r2SCAN meta-GGA predicts that N incorporated on the O sublattice (site 1 of 3) in monoclinic dirubidium molybdate (1 of 16 replaced) has a total magnetic moment per cell of 0.999 μ_B and a largest single-site spin moment (m_max) of 0.548 μ_B.